Computed values

BEEF-vdW on rev-vdW-DF2 geometries gives an ordered monolayer of the alcohol C4H10O (R-OH → RO* + ½ H2, R = butyl) on clean Ir(111) single-crystal surface (areal density 3.93 nm⁻², 1-molecule supercell) (remark: not checked against measurements) a bare-substrate work function of 5.71 eV.
transition-state theory with Eckart tunneling on PW6B95-D3(BJ)//ωB97X-D3(BJ) gives the gas-phase ligand exchange WH(O)F3 + BH3 → WH2(O)F2 + BH2F (remark: not checked against measurements; in ωB97M-V at 300 °C it's limited by collisions, so only an upper bound; overstated, as the saddle lies below the reactants) a base-10 logarithm of the limiting high-pressure rate constant k_∞ in cm³ molecule⁻¹ s⁻¹ at 100 °C of -9.2, a base-10 logarithm of the limiting high-pressure rate constant k_∞ in cm³ molecule⁻¹ s⁻¹ at 200 °C of -9.2, a base-10 logarithm of the limiting high-pressure rate constant k_∞ in cm³ molecule⁻¹ s⁻¹ at 300 °C of -9.2 and a base-10 logarithm of the limiting high-pressure rate constant k_∞ in cm³ molecule⁻¹ s⁻¹ at 400 °C of -9.3.
r2SCAN+rVV10 gives one Ar atom in Si52N56H16 supercell representing Si-rich amorphous SiN:H with 13 at% H (at one cell's bottleneck, in a ring of 6 Si and 4 N atoms, centred 1.04 Å from the nearest atom of the undisturbed glass, closest contact Ar to Si 2.35 Å) (remark: not checked against measurements; the glass is a bond-switching model; bonds of the glass change) a permeation barrier (highest point on the lowest-barrier path through the glass, relative to the free gas) of 7.44 eV, a diffusion barrier (highest point on the lowest-barrier path through the glass, relative to the lowest-energy site) of 7.64 eV and a zero-point energy correction to the permeation barrier of 0.03 eV.
LAK on r2SCAN geometries predicts that an H atom (neighbours Ga at 1.63 Å (which has 4 O), In at 2.06 Å (5 O); nearest O at 2.52 and 2.55 Å) at an O vacancy holding two H (charge 0; as two H on metals; the missing O was bonded to 2 In and 1 Ga; nearest metals Ga at 1.7 Å, In at 2.2 Å, In at 2.2 Å, In at 3.6 Å and Ga at 3.7 Å) in amorphous oxide of In and Ga in the atomic ratio 1:1 (remark: such values missed their lab check, which had only other elements; a learned potential made the glass) has a quadrupolar coupling C_Q(²H) of 0.071 MHz and an electric-field-gradient (EFG) asymmetry η of 0.07.
rev-vdW-DF2//r2SCAN+rVV10 predicts that the reaction CH3* + H* → CH4(g) (recombinative desorption) at two bonded surface atoms (Ga-CH3 and N-H) on otherwise clean GaN(10-10) with one Sc placed in the nearest top site of like kind that is not bonded to the site (surface supercell of 1.32 nm²) (remark: not checked against measurements) has a reaction energy to the separated products of 1.51 eV, a reaction energy to the adsorbed products, before desorption of 1.09 eV and a desorption energy of the gaseous product of 0.42 eV.
RPBE//rev-vdW-DF2 gives the reaction H2* + I* → HI* + H* on Si/Ti-terminated Ti5Si3(0001) (remark: not checked against measurements; the program warned about an electronic state) a ΔE_r (each adsorbed species calculated separately) of 1.14 eV.
RPBE on r2SCAN geometries gives dissolved Mg in iridium monosilicide (Pnma) (chemical potentials bounded by the elemental phases or spontaneous vacancy formation, competing compounds not considered) (remark: not checked against measurements) an Ir-rich equilibrium activation enthalpy of interstitial diffusion, with its most stable site as the zero of energy of 2.57 eV and a Si-rich equilibrium activation enthalpy of interstitial diffusion, with its most stable site as the zero of energy of 3.40 eV.
HSE06 ΔSCF predicts that an O atom (bonded to 3 Si at 1.69 to 1.78 Å; 4.2 Å from the defect's centre; 6.3 Å into the amorphous SiO2 from the other interface) at an O vacancy (charge +2; 3.0 Å into the amorphous SiO2 from the interface) in a stack of orthorhombic Hf0.5Zr0.5O2(100) slab supported on non-crystalline SiO2 (remark: atoms' shifts narrowly missed their lab check; one small model of the interface; the alloy is an ordered stand-in; includes this model's interface dipole) has an O 1s core-level binding energy shift, referenced to the mean line inside orthorhombic Hf0.5Zr0.5O2 without the defect of 5.05 eV.
ωB97M-V//ωB97X-D3(BJ) gives the gas-phase dissociative electron attachment e⁻ + MnCp(CO)(NCMe) → MnCp(NCMe)⁻ + CO (NCMe: acetonitrile) (remark: not checked against measurements; a ground state's spin is unsure; spin-contaminated) a thermodynamic energy threshold E_thr at 0 K of 0.07 eV.
HSE06 on r2SCAN geometries gives an In atom (neighbours O at 2.06, 2.12, 2.14, 2.21 and 2.28 Å; nearest metal Ga at 3.01 Å; 2.59 Å from the defect) at an O vacancy holding one H (charge 0; as H on metal; the missing O was bonded to 3 In and 1 Zn; nearest metals Zn at 2.3 Å, In at 2.3 Å, In at 2.3 Å, In at 2.6 Å and In at 3.0 Å) in amorphous In-Ga-Zn oxide (In:Ga:Zn = 1:3:6) (remark: a learned potential made the glass; it may ionize in a larger cell; this form is never the stable one in HSE06) a s-orbital spin population in the atom's PAW sphere of 0.015 electrons, a p contribution to the atom's net spin in its projector augmented-wave (PAW) sphere of 0.004 electrons and a d-projected spin population within the atomic PAW sphere of 0.000 electrons.
LDA on PBEsol geometries predicts that randomly placed Cu atoms on Ta sites in tantalum (Im-3m) (c = 6.0/100 per lattice site) has a g(E_F), electronic density of states per atom at the Fermi level of 1.1 states/(eV atom).
HSE06 gives Ca on Hf's site next to Sn on Hf's site in monoclinic HfO2 (P21/c) (charge -1, spin 1/2, about C1 symmetry, nucleus: Hf with 7 O at 2.03 to 2.28 Å, 3.84 Å from the atom with the most spin) (remark: this charge is never the stable one; the isotropic part lacks core polarization) a ¹⁷⁷Hf isotropic hyperfine parameter a_iso of -3.16 MHz and a dipolar ¹⁷⁷Hf hyperfine coupling constant T (A∥ = a_iso + 2T) of 1.76 MHz.
LAK on r2SCAN geometries gives an O atom (bonded to 2 Ga and 1 Zn at 1.85 to 2.07 Å) in amorphous Ga-Zn oxide (Ga:Zn = 1:1) (defect-free, quenched sample 3) (remark: such values missed their lab check; a learned potential made the glass) a ¹⁷O quadrupolar coupling constant C_Q of 4.40 MHz.
RPBE//rev-vdW-DF2 predicts that the reaction Rh(CH2CHCH2)(CO)2* → Rh(CO)2* + CH2CHCH2* on Rh(211) precovered with 1.9 CH2CHCH2 per nm² (1.07 nm² cell) (remark: the layer rearranges into a higher form than its reference, and a lower one may exist) has an activation energy from the adsorbed reactant of 0.09 eV and a transition-state energy relative to the gas-phase reactant of -0.85 eV.
binary-encounter-Bethe (BEB) theory on G0W0 levels//ωB97X-D3(BJ) predicts that gaseous Mg(SiMe3)2 (name: bis(trimethylsilyl)magnesium) (remark: not checked against measurements) has a σ_ion (total, electron impact, 50 eV) of 30.9 Å², a σ_ion (total, electron impact, 70 eV) of 31.3 Å², a σ_ion (total, electron impact, 100 eV) of 29.4 Å², a σ_ion (total, electron impact, 200 eV) of 22.1 Å², a σ_ion (total, electron impact, 500 eV) of 12.4 Å² and a σ_ion (total, electron impact, 1000 eV) of 7.42 Å².
LAK on r2SCAN geometries predicts that an O atom (bonded to 2 In and 1 Ga; 2.01 Å from the defect) at interstitial H (charge +1; as a hydroxyl; nearest metals Ga at 2.3 Å, Ga at 2.6 Å, In at 2.6 Å, In at 3.0 Å and Ga at 3.0 Å) in amorphous In-Ga-Zn-O (In:Ga:Zn = 2:3:1) (remark: such values missed their lab check; a learned potential made the glass) has a ¹⁷O quadrupolar coupling constant C_Q of 4.94 MHz.
rev-vdW-DF2 gives the band of the bend of OH bonded to Zr (mixed with the motion of the slab's own bonds; torsion of OH bonded to Si; one mode per cell) at the reacting site before the step Zr-O-H* + HfCl4 → Zr-O-HfCl3* + HCl (earlier: ZrCl4 binds at O-H and loses Cl as HCl, then H2O replaces the grafted group's Cl with OH, releasing HCl (three times)) on alpha-cristobalite SiO2 (101) surface carrying 4.9 × 10¹⁴ single silanols/cm² (simulation cell of 1.6 nm²) (remark: such values missed their lab check in r2SCAN+rVV10; less sure, as it couples to atoms that were held) a harmonic normal-mode frequency of 626 1/cm.
PBEsol predicts that the band of the rock of CH3 bonded to Si (the 3rd highest in wavenumber of 3 such; one mode per cell) at the reacting site after the step O-H* + SiMe3(NMe2) → O-SiMe3* + HNMe2 on hydroxylated bixbyite-phase Y2O3(111) with 3.1 × 10¹⁴ bridging OH per cm² (simulation cell of 1.9 nm²) (remark: not checked against measurements; the product may have lower forms; rough, from few k-points) has an I_IR per cell (in-plane, x + y) of 0.5 km/mol.
harmonic transition-state theory on r2SCAN+rVV10//rev-vdW-DF2 gives the surface reaction MoOCl4_ads → MoCl4_ads + O_ads on Mo(321) with 7.2 × 10¹⁴ cm⁻² of preadsorbed Cl (A = 1.11 nm²) (remark: the same calculation in rev-vdW-DF2 missed its lab check on clean surfaces' barriers; the layer rearranges into a higher form than its reference, and a lower one may exist; an adsorbed state may be short-lived; it may split as it lands; further bonds break past the saddle) a log10 k_b (s⁻¹ per site, unit coverages) at 300 °C of -2.2.
RPBE on r2SCAN geometries gives Ti_Ru in a-Ru46W28N26 (sample mean, one value per site) (remark: not checked against measurements; a learned potential made the glass; some hops don't start from their lowest state; some hops differ from the host atom's; only 2 sites gave a value; sites were chosen for an easy hop of the host's atom) an E_b(solute–V_Ru), neighbouring pair, positive for attraction of 0.26 eV.
optB88-vdW//rev-vdW-DF2 gives Al(CH3)2Cl/Al-terminated Al3Ta(110) with an Cl precoverage of 8.6 nm⁻² (A = 1.4 nm²) (remark: the same calculation in rev-vdW-DF2 missed its lab check on clean surfaces; the surface itself rearranges; an adsorbed state may be short-lived; the layer has a lower arrangement that the search missed; may include a further rebuilding of the surface) a binding energy to the surface (negative if bound) of 0.68 eV and an adsorption energy difference from the bare surface (positive if weaker) of 2.16 eV.
RPBE predicts that scandium trialuminide (Pm-3m) (Cu3Au-type structure, (111) biaxial tension, in-plane strains equal, out-of-plane direction relaxed) has an average biaxial true stress at 0.8% equibiaxial strain of 1.51 GPa, an average biaxial true stress at 2% equibiaxial strain of 3.46 GPa, an average biaxial true stress at 4% equibiaxial strain of 5.97 GPa, an average biaxial true stress at 6% equibiaxial strain of 7.90 GPa, an average biaxial true stress at 8% equibiaxial strain of 9.35 GPa and an average biaxial true stress at 10% equibiaxial strain of 10.4 GPa.
r2SCAN+rVV10 predicts that 4H-SiC(000-1), with one H on each top C atom, after replacing 12.2 H per nm² by I (0.98 nm² cell) (remark: a rebuilt layer, which a real surface needn't reach; from a provisional projection; on the hexagonally stacked one of this polytype's two terraces) has a mean Si–C back-bond ICOHP on the unmodified surface (bonds that stay intact, surface Si later lifted and bonded to 3 added I) of -7.27 eV and a ⟨ICOHP⟩ of intact Si–C back bonds after modification (lifted surface Si carrying 3 added I) of -8.93 eV.
r2SCAN molecular dynamics predicts that a recoiling Al atom in aluminum arsenide (F-43m) (4-fold coordinated by As, 144 atoms in the cell, 0 K, knock-on direction ≈3° from [110] and 38° from an outward bond vector, Al atom 4.0 Å ahead and 0.2 Å off that line) has a maximum PKA displacement at a recoil energy of 6.91 eV of 2.51 Å, a maximum PKA displacement at a recoil energy of 8.29 eV of 2.80 Å, a maximum PKA displacement at a recoil energy of 9.95 eV of 3.17 Å, a maximum PKA displacement at a recoil energy of 10.9 eV of 3.50 Å and a maximum PKA displacement at a recoil energy of 11.9 eV of 5.10 Å.